Simulation summary

1. trigonal HfMgTeO6 [P-31c]: hybrid DFT (HSE06) computed least direct gap 4.74 eV, computed band gap with spin-orbit coupling 4.74 eV, computed least direct gap with spin-orbit coupling 4.74 eV
2. NiSnOS [P-1]: r2SCAN shifted to the HSE06 gap refractive index at long wavelengths 3.12, electronic permittivity 9.72, refractive index at 589 nm 4.18, birefringence at long wavelengths 0.327, birefringence at 589 nm 1.024, onset of direct absorption at 1 per μm 1.94 eV
3. tetragonal InZrHf2C [P4/mmm]: DFT (r2SCAN) mean interband ε2 from 800 to 2500 nm 16
4. rhombohedral Cu2TeSe [R3m]: DFT (r2SCAN) absorption of a small sphere in water (400 to 700 nm) 56 μm²/μm³, absorption of a small sphere in water (700 to 1350 nm) 4.3 μm²/μm³